DFT results

According to r²SCAN+U+rVV10, Cl8Co2RbRh in R-3 has an energy above hull of 71 meV/atom and a density of 3.44 g/cm³.